Computed values

Q: What does r2SCAN+U+rVV10 give for ordered Zr0.5Ti0.5I3 (space group C2/m, #12)?
A: The calculated bandgap is 1.1 eV.